Simulation summary

## AuBiSe2 (space group P3m1)
MACE-MPA-0 (machine-learned potential) results
remark: without LO-TO splitting
highest phonon wavenumber at q = 0 (without LO–TO splitting): 137 1/cm

## Ru3PtRh2 (space group P3m1), -3% biaxial strain in the (0001) plane
SCAN results
remark: doubtful: it includes the strain energy of another functional's geometry
energy difference ΔE with respect to the unstrained lattice: 55.54 meV atom⁻¹

## CoFe2Pd (space group P4/mmm)
PBEsol results
density of states N(E) averaged over approximately EF ± 0.2 eV: 0.727 states/eV per atom
⟨vF⟩: 3.384 10⁵ m/s
spin polarization near EF: -59.45 %
largest local magnetic moment (spin contribution): 2.796 μB

## InMnO3 (space group P63cm)
PBE+U results
ΔEf: -2.0 eV atom⁻¹